DFT results

At the harmonic transition-state theory on optB88-vdW//rev-vdW-DF2 level, bond scission in cyclo[C(C(C)(CH3))CHCHC(CH)CHCH]* that forms cyclo[C(C(C)(CH3))CHCHC(C)CHCH]* and an adatom of H on Ru(10-11) (remark: the same calculation in rev-vdW-DF2 missed its lab check on barriers) shows a log10 of the forward rate coefficient in s⁻¹ at 200 °C of 7.6, a log10 of the forward rate coefficient in s⁻¹ at 300 °C of 8.6, a log10 of the forward rate coefficient in s⁻¹ at 400 °C of 9.4 and a log10 of the backward rate constant in site⁻¹ s⁻¹ at 300 °C and unit coverages of 6.3.
According to harmonic transition-state theory on r2SCAN+rVV10//rev-vdW-DF2, AlF2I* → AlFI* + F* on Al/Co-terminated CoAl(110) (remark: the same calculation in rev-vdW-DF2 missed its lab check on barriers; a pose with a barely broken bond is lower; the slab's lower magnetic state isn't used) has a log10 of the forward rate coefficient in s⁻¹ at 200 °C of 7.6, a log10 of the forward rate coefficient in s⁻¹ at 300 °C of 8.5 and a log10 of the forward rate coefficient in s⁻¹ at 400 °C of 9.2.